## Y2BeO4 [Pnma]
r2SCAN+rVV10 results
theoretical density: 4.63 g cm⁻³
formation energy ΔEcp relative to the most competing phases: 29 meV per atom
cohesive energy Ec: 7.04 eV atom⁻¹

## Sr2ScTaO6 [P21/c]
r2SCAN results
theoretical density: 6.30 g cm⁻³
formation energy ΔEcp relative to the most competing phases: -76 meV per atom
cohesive energy Ec: 6.76 eV atom⁻¹

## La2Fe2Ni15 [R-3m]
r2SCAN results
theoretical density: 8.60 g cm⁻³
formation energy ΔEcp relative to the most competing phases: 47 meV per atom
cohesive energy Ec: 4.71 eV atom⁻¹
DOS(EF): 0.87 per eV per atom

## CuMn2O5 [C2/c]
r2SCAN+U results
theoretical density: 5.44 g cm⁻³
formation energy ΔEcp relative to the most competing phases: 82 meV per atom

## Bi4SeS2 [R-3m]
r2SCAN+D4 results
theoretical density: 7.89 g cm⁻³
formation energy ΔEcp relative to the most competing phases: 42 meV per atom
DOS(EF): 0.11 per eV per atom

## MnPdSb6 [C2/m]
r2SCAN results
theoretical density: 6.89 g cm⁻³
formation energy ΔEcp relative to the most competing phases: 22 meV per atom
cohesive energy Ec: 2.99 eV atom⁻¹
DOS(EF): 0.43 per eV per atom

## zirconium nitride fluoride [P21/c]
r2SCAN results
theoretical density: 5.43 g cm⁻³
formation energy ΔEcp relative to the most competing phases: -100 meV per atom
cohesive energy Ec: 6.62 eV atom⁻¹

## Li2SnSe3 [C2/m]
r2SCAN results
theoretical density: 4.79 g cm⁻³
formation energy ΔEcp relative to the most competing phases: 32 meV per atom
cohesive energy Ec: 3.26 eV atom⁻¹
observed: Li2SnSe3 (monoclinic): density = 4.078 g/cm³ (single crystal, calculated from X-ray cell)

## UHf4C5 [R-3m]
r2SCAN results
theoretical density: 12.88 g cm⁻³
formation energy ΔEcp relative to the most competing phases: 10 meV per atom
cohesive energy Ec: 7.81 eV atom⁻¹
DOS(EF): 0.24 per eV per atom

## LiY4Al3 [Im-3m]
r2SCAN results
theoretical density: 3.86 g cm⁻³
formation energy ΔEcp relative to the most competing phases: -3 meV per atom
cohesive energy Ec: 3.98 eV atom⁻¹
DOS(EF): 0.60 per eV per atom

## rock-salt yttrium monosulphide [Fm-3m]
r2SCAN+rVV10 results
theoretical density: 4.81 g cm⁻³
formation energy ΔEcp relative to the most competing phases: -35 meV per atom
cohesive energy Ec: 6.02 eV atom⁻¹
DOS(EF): 0.44 per eV per atom
observed: density = 4.92 g/cm³ (cubic)

## IrIn [Pm-3m]
r2SCAN results
theoretical density: 15.20 g cm⁻³
formation energy ΔEcp relative to the most competing phases: 91 meV per atom
cohesive energy Ec: 4.88 eV atom⁻¹
DOS(EF): 0.57 per eV per atom

## Ba2CuZn [P63/mmc]
rev-vdW-DF2 results
theoretical density: 4.64 g cm⁻³
formation energy ΔEcp relative to the most competing phases: -2 meV per atom
DOS(EF): 0.88 per eV per atom

## CaCdGe2As4 [I-4]
r2SCAN+rVV10 results
theoretical density: 4.79 g cm⁻³
formation energy ΔEcp relative to the most competing phases: 136 meV per atom
cohesive energy Ec: 3.29 eV atom⁻¹

## Ca2CuN2 [I4/mmm]
r2SCAN+rVV10 results
theoretical density: 3.74 g cm⁻³
formation energy ΔEcp relative to the most competing phases: 27 meV per atom
cohesive energy Ec: 4.38 eV atom⁻¹
DOS(EF): 0.53 per eV per atom

## CsBiZnTe3 [Cmcm]
r2SCAN+rVV10 results
theoretical density: 6.02 g cm⁻³
formation energy ΔEcp relative to the most competing phases: 1 meV per atom
cohesive energy Ec: 2.77 eV atom⁻¹

## kermesite (antimony oxysulfide)
r2SCAN+rVV10 results
theoretical density: 4.83 g cm⁻³
formation energy ΔEcp relative to the most competing phases: -5 meV per atom
cohesive energy Ec: 3.62 eV atom⁻¹
observed: density = 4.68 g/cm³ (kermesite)

## Y12Co6Cu [Im-3]
r2SCAN results
theoretical density: 5.48 g cm⁻³
formation energy ΔEcp relative to the most competing phases: 63 meV per atom
cohesive energy Ec: 4.34 eV atom⁻¹
DOS(EF): 0.71 per eV per atom

## Tb5Ru2Te2 [Cmce]
r2SCAN results
theoretical density: 8.84 g cm⁻³
formation energy ΔEcp relative to the most competing phases: 18 meV per atom
DOS(EF): 0.42 per eV per atom

## InAlO3 [P63/mmc]
r2SCAN+rVV10 results
theoretical density: 5.84 g cm⁻³
formation energy ΔEcp relative to the most competing phases: 31 meV per atom
cohesive energy Ec: 5.60 eV atom⁻¹

## Mg3Se2S [P-3m1]
r2SCAN+rVV10 results
theoretical density: 3.76 g cm⁻³
formation energy ΔEcp relative to the most competing phases: 11 meV per atom
cohesive energy Ec: 3.86 eV atom⁻¹

## MgAl2Ge2 [P-3m1]
r2SCAN results
theoretical density: 3.78 g cm⁻³
formation energy ΔEcp relative to the most competing phases: -25 meV per atom
cohesive energy Ec: 3.46 eV atom⁻¹
DOS(EF): 0.09 per eV per atom

## Na2MgGeTe4 [I-42m]
r2SCAN+rVV10 results
theoretical density: 4.63 g cm⁻³
formation energy ΔEcp relative to the most competing phases: 33 meV per atom
cohesive energy Ec: 2.99 eV atom⁻¹

## Ag2Cu2O3 [I41/amd]
r2SCAN results
theoretical density: 7.03 g cm⁻³
formation energy ΔEcp relative to the most competing phases: 8 meV per atom
cohesive energy Ec: 3.66 eV atom⁻¹

## orthorhombic Cu2GeSe3 [Imm2]
r2SCAN results
theoretical density: 5.60 g cm⁻³
formation energy ΔEcp relative to the most competing phases: 12 meV per atom
cohesive energy Ec: 3.50 eV atom⁻¹
DOS(EF): 0.12 per eV per atom
observed: density = 5.65 g/cm³

## YRe2 [P63/mmc]
r2SCAN results
theoretical density: 13.75 g cm⁻³
formation energy ΔEcp relative to the most competing phases: -174 meV per atom
cohesive energy Ec: 6.63 eV atom⁻¹
DOS(EF): 0.71 per eV per atom

## ordered Mg0.2Zn0.8Se [I-4]
r2SCAN results
theoretical density: 4.83 g cm⁻³
formation energy ΔEcp relative to the most competing phases: 9 meV per atom
cohesive energy Ec: 2.99 eV atom⁻¹

## Sc5SiSe5 [Cm]
r2SCAN results
theoretical density: 4.42 g cm⁻³
formation energy ΔEcp relative to the most competing phases: 39 meV per atom
cohesive energy Ec: 5.12 eV atom⁻¹
DOS(EF): 0.26 per eV per atom

## CaMg4Zn [Pmma]
r2SCAN results
theoretical density: 2.34 g cm⁻³
formation energy ΔEcp relative to the most competing phases: 12 meV per atom
cohesive energy Ec: 1.84 eV atom⁻¹
DOS(EF): 0.43 per eV per atom

## Ag2ZnSiTeSe3 [Cm]
r2SCAN results
theoretical density: 5.49 g cm⁻³
formation energy ΔEcp relative to the most competing phases: 80 meV per atom
cohesive energy Ec: 3.08 eV atom⁻¹

## CuSbS3 [P21/c]
r2SCAN+rVV10 results
theoretical density: 4.06 g cm⁻³
formation energy ΔEcp relative to the most competing phases: 152 meV per atom
cohesive energy Ec: 3.37 eV atom⁻¹

## Hf5N2 [C2/c]
r2SCAN results
theoretical density: 13.29 g cm⁻³
formation energy ΔEcp relative to the most competing phases: 23 meV per atom
cohesive energy Ec: 7.14 eV atom⁻¹
DOS(EF): 0.55 per eV per atom